Q: What does DFT (r2SCAN) give for SiGe in P-6m2 (at 3 GPa)?
A: The volumetric strain is -3.221 %.

Q: What does DFT-PBEsol give for HgAcO6I in P312, trigonal (under biaxial strain of +3% in the (10-10) plane)?
A: The calculated energy band gap is 1.35 eV.

Q: What does DFT-PBEsol give for ordered Sn0.25Si0.75 in Pmmn, orthorhombic (-3% strain applied along the [010] axis)?
A: The elastic strain energy is 8.432 meV per atom and the uniaxial stress σ (positive in tension) is -3.887 GPa.

Q: What does PET-MAD-S 1.6 (machine-learned potential) give for Sn2GaTi6 in P-62m, hexagonal?
A: The K0 is 110 GPa.

Q: What does DFT (r2SCAN) give for Ni4CaAsP2 in P4/mmm, tetragonal?
A: The phonon contribution to the basal-plane electrical resistivity at 300 K is 20.62 μΩ-cm, the phonon-limited resistivity along the c axis at 300 K is 26.29 μΩ-cm, the electron-phonon coupling strength λ is 0.377 and the electron mean free path at 300 K is 5.305 nm.

Q: What does mBJ give for SnIn2ZnN4 in I-42m, tetragonal?
A: The electron effective mass is 0.11 m_0.

Q: What does SCAN give for ordered AlP0.5As0.5 in R3m, rhombohedral (under biaxial strain of +1.5% in the (0001) plane)?
A: The elastic strain energy is 5.515 meV per atom and the mean in-plane normal stress in the tension-positive convention is 2.695 GPa.

Task: estimate the DFT-PBEsol result for Pd2NbTi3 in P4/mmm, tetragonal.
Answer: ρ0λ within the basal plane 6.924 10⁻¹⁶ Ω m², product of resistivity and electron mean free path along the c direction 14.11 10⁻¹⁶ Ω m² and polycrystalline Poisson's ratio ν (Hill average) 0.387

Q: What does hybrid DFT (HSE06) give for BiY2O2 in I4/mmm, tetragonal (under biaxial strain of -1.2% in the (100) plane)?
A: The calculated energy band gap is 0.00 eV.
Experimentally, unstrained BiY2O2 (I4/mmm) has a band gap of 0 eV (a metal, no gap).

Task: estimate the DFT (LDA) result for NiNb in Cmcm, orthorhombic.
Answer: calculated energy band gap 0.00 eV

Q: What does DFT (r2SCAN) give for Sr2SH2 in I4/mmm, tetragonal (remark: doubtful)?
A: The direction-averaged hole mass mh (harmonic mean) is 1.251 m_0.

Q: What does r2SCAN+D3(BJ) give for ordered AlI0.5Br0.5 in C2/m, monoclinic?
A: The lowest optical phonon frequency at Γ (imaginary shown as negative) is 18.02 cm⁻¹.